{"formula": "hexagonal CrP", "sg": "P-6m2", "xc": "DFT (r2SCAN)", "density of states within about 0.4 eV of the Fermi level [states/eV per atom]": 0.529}
{"formula": "Hf2Zr5C7", "sg": "R-3m", "case": "neutral C vacancy (site 2 of 4), 42-atom cell", "xc": "hybrid DFT (HSE06)", "density of states within about 0.4 eV of the Fermi level [states/eV per atom]": 0.111}
{"formula": "Y6Zn5Al", "sg": "Cmmm", "xc": "DFT-PBEsol", "volume [Å³/atom]": 22.0}
{"formula": "(1 0 0)-oriented orthorhombic BiSnAu2 surface", "sg": "Pmmn", "case": "4.4 Å film", "xc": "DFT (r2SCAN)", "mean distance to the nearest neighbour [Å]": 2.744, "distance between the film's outermost nuclei [Å]": 2.919, "shortest distance between two atoms [Å]": 2.700}
{"formula": "(0 0 1)-oriented tetragonal CrHf2N3 surface", "sg": "I4/mmm", "case": "19.7 Å film", "xc": "PET-OMat-S (machine-learned potential)", "surface energy [J/m2]": 0.80}
{"formula": "tetragonal MnCu2SiSe4", "sg": "I-42m", "case": "neutral Cu vacancy defect (Vac_{Cu}), 32-atom cell, from the pure elements", "xc": "vdW-DF2", "remark": "doubtful: it includes the strain energy of another functional's geometry", "formation energy [eV]": -0.33}
{"formula": "Hf3Ta2NbC6", "sg": "P-3m1", "xc": "AM05", "density of states within about 0.4 eV of the Fermi level [states/eV per atom]": 0.282}
{"formula": "Tl2Cu2SnSe4", "sg": "Fmm2", "case": "(110) surface, 16.0 Å film", "xc": "DFT (r2SCAN)", "ionization energy [eV]": 5.26}
{"formula": "(0 1 0)-oriented orthorhombic PtCaSi surface", "sg": "Pnma", "case": "8.7 Å film", "xc": "rev-vdW-DF2", "surface energy [J/m2]": 1.23}
{"formula": "triclinic OsRu2P12", "sg": "P1", "xc": "DFT (r2SCAN)", "remark": "doubtful", "hole mass (harmonic mean over directions) [m_e]": 0.585}
{"formula": "CaYPd4Al2", "sg": "P-6m2", "case": "La substituting for Y, 1 in 4", "xc": "DFT-PBEsol", "substitution energy [eV]": 0.42}
{"formula": "rhombohedral GaCoB2O6", "sg": "R-3", "case": "neutral O vacancy defect (Vac_{O}), 40-atom cell, from the pure elements", "xc": "DFT (r2SCAN)", "formation energy [eV]": 5.24}
{"formula": "LaIrGe", "case": "(001) film, about 10 Å thick (on the ordered crystal's own axes)", "xc": "hybrid DFT (HSE06)", "remark": "doubtful: this k-mesh is coarse for a metal", "work function [eV]": 3.51}
{"formula": "RuIr3Co", "sg": "C2/m", "xc": "DFT (LDA)", "net magnetic moment [μB/atom]": 0.30}
{"formula": "β-BeO", "experimental value": "BeO (adamantine): band gap = 10.5 eV (300 K)", "xc": "mBEEF", "theoretical widest gap near the Fermi level [eV]": 8.433, "theoretical gap between filled and empty levels [eV]": 8.433}
{"formula": "orthorhombic AlNaK2P2", "sg": "Ibam", "case": "substitutional Sr on the K site (Sr_{K}), 1 in 8", "xc": "DFT-PBEsol", "remark": "doubtful: the moment doesn't fit the electron count, so bands are partly filled on this k-mesh", "theoretical widest gap near the Fermi level [eV]": 1.409, "theoretical gap between filled and empty levels [eV]": 0.000}
{"formula": "monoclinic Mg3Pt2", "sg": "C2/m", "xc": "SG4", "density of states within about 0.4 eV of the Fermi level [states/eV per atom]": 0.374}
{"formula": "Sc2Au3Ag", "sg": "P4mm", "xc": "PET-OMAD-S (machine-learned potential)", "formation energy [eV/atom]": -0.74}
{"formula": "ilmenite NiTiO3", "sg": "R-3", "case": "Mo substituting for Ti, 7.14% Mo", "xc": "DFT (LDA)", "remark": "not the ground state; doubtful", "net spin moment of the cell [μB]": 26, "largest spin moment on one atom [μB]": 1.485}
{"formula": "orthorhombic Ga4Cu3InO8", "sg": "Pmm2", "case": "substitutional Zn on the Ga site (Zn_{Ga}) (site 1 of 2), 1 in 8", "xc": "DFT (r2SCAN)", "substitution energy [eV]": 1.44}
{"formula": "trigonal Mo4W2Nb3", "sg": "P-3m1", "case": "substitutional vanadium on the Mo site (next to 4 Nb and 4 W), 1 in 16", "xc": "r2SCAN+SOC", "density of states within about 0.4 eV of the Fermi level [states/eV per atom]": 0.533}
{"formula": "hexagonal MoTe2", "sg": "P-6m2", "experimental value": "MoTe2 (P63/mmc): band gap = 1.0 eV (single crystal, resistivity versus temperature)", "xc": "MN12-SX", "theoretical widest gap near the Fermi level [eV]": 1.300, "theoretical gap between filled and empty levels [eV]": 1.300}
{"formula": "rhombohedral ZnNaSeH", "sg": "R-3m", "case": "substitutional Cu on the Zn site (Cu_{Zn}), 1 in 8", "xc": "DFT-PBEsol", "theoretical widest gap near the Fermi level [eV]": 1.581, "theoretical gap between filled and empty levels [eV]": 0.000}
{"formula": "cubic V2ZrO7", "sg": "Pa-3", "case": "substitutional Ir on the vanadium site (Ir_{V}), 1 in 8", "experimental value": "undoped V2ZrO7 (Pa-3): optical gap = 2.05 eV (ceramic, 298 K, UV-vis absorption)", "xc": "DD-PBE0", "remark": "doubtful", "theoretical widest gap near the Fermi level [eV]": 2.913}